First-principles data

The reaction Hf* + 4 F* + 4 Zn(C2H5)2(g) → Hf(C2H5)4(g) + 4 ZnF(C2H5)(g) at the added Hf atom (originally bonded to 6 F) on (100) surface of HfF4 with one extra HfF4 unit (1.52 nm² surface cell) was studied in rev-vdW-DF2//r²SCAN+rVV10 (remark: r2SCAN+rVV10 missed its lab check on which materials etch), where its overall reaction energy per atom removed equals 6.21 eV.
Within ωB97M-V//r²SCAN+rVV10, the reaction Hf* + 4 F* + CF3COOH(g) → Hf vacancy + HfF3(CF3COO)(g) + HF(g) at a top Hf atom (originally bonded to 6 F; already out on the surface, 6.3 Å from its lattice site) on F-terminated m-HfO2(-111) (18.3 F nm⁻²) (reconstructed surface, 1.31 nm² cell) (remark: r2SCAN+rVV10 missed its lab check on which materials etch; the surface has many rebuilt forms, and lower ones may exist; the surface is metastable, as it has a lower form) is found to have an overall reaction energy per atom removed of 2.82 eV.
The reaction Zr* + 4 F* + 4 CH3COOH(g) → Zr(CH3COO)4(g) + 4 HF(g) at the added Zr atom (originally bonded to 6 F) on β-ZrF4(100) with one added ZrF4 unit (1.54 nm² cell) was studied in RPBE//r²SCAN+rVV10 (remark: r2SCAN+rVV10 missed its lab check on which materials etch), where its overall reaction energy per atom removed equals 1.33 eV.
Within RPBE//r²SCAN+rVV10, the reaction In* + 3 F* + en(g) → In vacancy + InF3(en)(g) (en = ethylenediamine) at a top In atom (originally bonded to 3 O and 3 F) on F-covered bixbyite In2O3(111) with 3.4 F atoms per nm² (1.78 nm² surface cell) (remark: not checked against measurements) is found to have an overall reaction energy per atom removed of 2.32 eV.
Within ωB97M-V//r²SCAN+rVV10, the etch reaction GaF3(s) + 2 NH3(g) → GaF(NH2)2(g) + 2 HF(g) of bulk GaF3 [R-3c] (remark: only r2SCAN+rVV10 has a lab check's verdict) is found to have an overall reaction energy per atom removed of 3.41 eV.
Within rev-vdW-DF2//r²SCAN+rVV10, the reaction Ti* + 4 F* + 2 HNMe2(g) → Ti vacancy + TiF2(NMe2)2(g) + 2 HF(g) at a top Ti atom (originally bonded to 4 O and 2 F) on fluorinated anatase TiO2 (101) slab with 10.3 F atoms per square nanometre (1.16 nm² surface cell) (remark: r2SCAN+rVV10 missed its lab check on which materials etch) is found to have an overall reaction energy per atom removed of 4.55 eV.
The reaction Mg* + 2 F* + CF3COOH(g) → Mg vacancy + MgF(CF3COO)(g) + HF(g) at a top Mg atom (originally bonded to 5 F) on MgF2(110) facet (1.58 nm² surface cell) was studied in HSE06-D3(BJ)//r²SCAN+rVV10 (remark: r2SCAN+rVV10 missed its lab check on which materials etch), where its overall reaction energy per atom removed equals 5.49 eV.
Within ωB97M-V//r²SCAN+rVV10, the reaction Sr* + 2 F* + 2 HNMe2(g) → Sr vacancy + Sr(NMe2)2(g) + 2 HF(g) at a top Sr atom (originally bonded to 7 F) on SrF2(111) facet (1.29 nm² surface cell) (remark: r2SCAN+rVV10 missed its lab check on which materials etch) is found to have an overall reaction energy per atom removed of 10.31 eV.
Within r²SCAN+rVV10, the reaction Hf* + 4 Cl* + CF3COOH(g) → Hf vacancy + HfCl3(CF3COO)(g) + HCl(g) at a top Hf atom (originally bonded to 4 O and 3 Cl) on Cl-terminated m-HfO2(-111) (9.2 Cl nm⁻²) (1.31 nm² surface cell) (remark: this method missed its lab check on which materials etch; includes the strain of a crowded layer; may include a rearrangement of the surface) is found to have an overall reaction energy per atom removed of 1.67 eV.
The etch reaction AlF3(s) + DME(g) → AlF3(DME)(g) (DME = 1,2-dimethoxyethane) of bulk AlF3 [R-3c] was studied in HSE06-D3(BJ)//r²SCAN+rVV10 (remark: only r2SCAN+rVV10 has a lab check's verdict), where its overall reaction energy per atom removed equals 1.57 eV.
The etch reaction LaF3(s) + 3 Htfac(g) → La(tfac)3(g) + 3 HF(g) (tfac = trifluoroacetylacetonate) of LaF3(s) [P-3c1] was studied in ωB97M-V//r²SCAN+rVV10 (remark: only r2SCAN+rVV10 has a lab check's verdict), where its overall reaction energy per atom removed equals 3.51 eV.
Within r²SCAN+rVV10, the etch reaction SnF4(s) + 3 H2O(g) → SnF(OH)3(g) + 3 HF(g) of SnF4(s) [I4/mmm] is found to have an overall reaction energy per atom removed of 2.93 eV.
Within rev-vdW-DF2//r²SCAN+rVV10, the reaction Ni* + 2 HCl(g) + 2 pyridine(g) → NiCl2(py)2(g) + H2(g) (py = pyridine) at the added Ni atom (originally bonded to 3 Ni) on adatom on Ni(111) (1.30 nm² surface cell) (remark: not checked against measurements; a structure isn't fully relaxed; another spin state is close in energy) is found to have an overall reaction energy per atom removed of -1.91 eV.
Within rev-vdW-DF2//r²SCAN+rVV10, the reaction Sn* + 4 F* + SiBr4(g) → Sn vacancy + SnF3Br(g) + SiFBr3(g) at a top Sn atom (originally bonded to 5 O and 1 F) on fluorinated (110) surface of rutile SnO2 bearing 9.3 F atoms per nm² (1.29 nm² surface cell) (remark: r2SCAN+rVV10 missed its lab check on which materials etch; sensitive to the slab's thickness) is found to have an overall reaction energy per atom removed of 3.59 eV.
The reaction Pb* + 2 F* + 2 HI(g) → Pb vacancy + PbI2(g) + 2 HF(g) at a top Pb atom (originally bonded to 7 F) on β-PbF2 (111) surface (1.35 nm² surface cell) was studied in r²SCAN+rVV10 (remark: this method missed its lab check on which materials etch; may include a rearrangement of the surface; the vacancy's form may be peculiar to r2SCAN+rVV10), where its overall reaction energy per atom removed equals 1.44 eV.
The reaction Sc* + 3 F* + 2 CH3SH(g) → Sc vacancy + ScF(SCH3)2(g) + 2 HF(g) at a top Sc atom (originally bonded to 5 F) on ScF3(100) at its fivefold site (1.62 nm² cell) was studied in ωB97M-V//r²SCAN+rVV10 (remark: r2SCAN+rVV10 missed its lab check on which materials etch; includes a rearrangement of the surface; the vacancy's form may be peculiar to r2SCAN+rVV10), where its overall reaction energy per atom removed equals 7.38 eV.
Within HSE06-D3(BJ)//r²SCAN+rVV10, the reaction Ni* + 2 F* + CH3OH(g) → Ni vacancy + NiF(OCH3)(g) + HF(g) at a top Ni atom (originally bonded to 5 F) on NiF2(110) (1.20 nm² cell) (remark: r2SCAN+rVV10 missed its lab check on which materials etch) is found to have an overall reaction energy per atom removed of 5.25 eV.
Within rev-vdW-DF2//r²SCAN+rVV10, the reaction Al* + 3 F* + 3 CH3COOH(g) → Al vacancy + Al(CH3COO)3(g) + 3 HF(g) at a top Al atom (originally bonded to 3 F and 3 O) on surface-fluorinated α-Al2O3(0001), 10.2 F nm⁻² (reconstructed surface, 1.37 nm² cell) (remark: r2SCAN+rVV10 missed its lab check on which materials etch; the surface has many rebuilt forms, and lower ones may exist) is found to have an overall reaction energy per atom removed of 3.85 eV.
The etch reaction MnCl2(s) + 2 PF3(g) → MnCl2(PF3)2(g) of bulk MnCl2 [R-3m] was studied in RPBE//r²SCAN+rVV10 (remark: only r2SCAN+rVV10 has a lab check's verdict), where its overall reaction energy per atom removed equals 0.77 eV.
The etch reaction YF3(s) + 2 HCOOH(g) → YF(HCOO)2(g) + 2 HF(g) of bulk YF3 [Pnma] was studied in ωB97M-V//r²SCAN+rVV10 (remark: only r2SCAN+rVV10 has a lab check's verdict), where its overall reaction energy per atom removed equals 4.19 eV.
The reaction Cu* + 2 Cl* + 2 CH3COOH(g) → Cu vacancy + Cu(CH3COO)2(g) + 2 HCl(g) at a top Cu atom (originally bonded to 4 Cl) on CuCl2(001) facet (1.67 nm² surface cell) was studied in rev-vdW-DF2//r²SCAN+rVV10 (remark: r2SCAN+rVV10 missed its lab check on which materials etch; a lower magnetic state may exist; its electronic state is in doubt), where its overall reaction energy per atom removed equals 3.07 eV.
Within rev-vdW-DF2//r²SCAN+rVV10, the etch reaction CdF2(s) + H(Me2amd)(g) → CdF(Me2amd)(g) + HF(g) (Me2amd = N,N'-dimethylacetamidinate) of CdF2(s) [Fm-3m] (remark: only r2SCAN+rVV10 has a lab check's verdict) is found to have an overall reaction energy per atom removed of 2.43 eV.
The reaction Cu* + Cl* + CH3SH(g) → Cu vacancy + Cu(SCH3)(g) + HCl(g) at a top Cu atom (originally bonded to 3 Cl) on CuCl(110) facet (1.60 nm² surface cell) was studied in RPBE//r²SCAN+rVV10 (remark: r2SCAN+rVV10 missed its lab check on which materials etch; the whole slab distorted, so it may not be the real surface), where its overall reaction energy per atom removed equals 1.87 eV.
Within r²SCAN+rVV10, the reaction Ca* + 2 F* + 2 SiBr4(g) → Ca vacancy + CaBr2(g) + 2 SiFBr3(g) at a top Ca atom (originally bonded to 7 F) on CaF2(111) facet (1.52 nm² surface cell) (remark: this method missed its lab check on which materials etch) is found to have an overall reaction energy per atom removed of 4.79 eV.
The reaction La* + 3 Cl* + N2H4(g) → La vacancy + LaCl3(N2H4)(g) at a top La atom (originally bonded to 8 Cl) on LaCl3(10-10) facet (1.96 nm² surface cell) was studied in ωB97M-V//r²SCAN+rVV10 (remark: not checked against measurements), where its overall reaction energy per atom removed equals 4.13 eV.
The etch reaction InF3(s) + Htfac(g) → InF2(tfac)(g) + HF(g) (tfac = trifluoroacetylacetonate) of bulk InF3 [R-3c] was studied in HSE06-D3(BJ)//r²SCAN+rVV10 (remark: only r2SCAN+rVV10 has a lab check's verdict), where its overall reaction energy per atom removed equals 2.49 eV.
Within r²SCAN+rVV10, the etch reaction FeCl2(s) + HI(g) → FeClI(g) + HCl(g) of bulk FeCl2 [C2/m] is found to have an overall reaction energy per atom removed of 2.06 eV.
Within rev-vdW-DF2//r²SCAN+rVV10, the reaction Co* + 2 Cl* + Hdmae(g) → Co vacancy + CoCl(dmae)(g) + HCl(g) (dmae = 2-dimethylaminoethoxide) at a top Co atom (originally bonded to 5 Cl) on CoCl2(10-14) facet (1.49 nm² surface cell) (remark: r2SCAN+rVV10 missed its lab check on which materials etch; its electronic state is in doubt) is found to have an overall reaction energy per atom removed of 1.98 eV.
The reaction Co* + 2 F* + 2 Hacac(g) → Co vacancy + Co(acac)2(g) + 2 HF(g) at a top Co atom (originally bonded to 5 F) on CoF2(110) facet (1.25 nm² surface cell) was studied in RPBE//r²SCAN+rVV10 (remark: r2SCAN+rVV10 missed its lab check on which materials etch; another spin state is close in energy; its electronic state is in doubt), where its overall reaction energy per atom removed equals 0.90 eV.
Within ωB97M-V//r²SCAN+rVV10, the reaction Ga* + 3 F* + en(g) → Ga vacancy + GaF3(en)(g) (en = ethylenediamine) at a top Ga atom (originally bonded to 3 F and 2 O) on fluorinated (010)-oriented beta-phase Ga2O3, fluorine areal density 11.6×10¹⁴ cm⁻² (1.37 nm² surface cell) (remark: not checked against measurements; the surface is metastable, as it has a lower form) is found to have an overall reaction energy per atom removed of 2.85 eV.
Within RPBE//r²SCAN+rVV10, the etch reaction AgCl(s) + THF(g) → AgCl(THF)(g) of AgCl(s) [Fm-3m] (remark: only r2SCAN+rVV10 has a lab check's verdict) is found to have an overall reaction energy per atom removed of 0.37 eV.
The etch reaction BaF2(s) + H(Me2amd)(g) → BaF(Me2amd)(g) + HF(g) (Me2amd = N,N'-dimethylacetamidinate) of BaF2(s) [Fm-3m] was studied in RPBE//r²SCAN+rVV10 (remark: only r2SCAN+rVV10 has a lab check's verdict), where its overall reaction energy per atom removed equals 3.54 eV.